Calculated properties

crystal  space group  theory  splitting of the top two valence bands [eV]
InPS4  #2  r2SCAN+rVV10  0.04
Cs3Sm2DySe6  #12  r2SCAN+rVV10  0.00
BaSr2Ti2O7  #139  r²SCAN  0.00
BaMoO3(SeO3)  #14  r²SCAN  0.00
cubic double perovskite Ba2YNbO6  -  r²SCAN  0.00
Sr3Mg2Cu2Sb4  #164  r2SCAN+rVV10  0.00
C19H24Cl2N2O9  #1  r2SCAN+rVV10  0.04
Tl2BiAuBr6  #1  r2SCAN+rVV10  0.33
Ba2VO3(PO4)  #8  r²SCAN  0.22
Sr3VN3  P63/m  r²SCAN  0.00
PbInSeI  #160  r2SCAN+rVV10  1.95
La2Se3  #164  r2SCAN+rVV10  0.60
Na2ZnGeO4  #7  r²SCAN  0.00
BaCu2TiS4  I222  r²SCAN  1.22
C9H14BrCl3  #2  r2SCAN+rVV10  0.01
Sr3Al2MoO9  #164  r²SCAN  0.05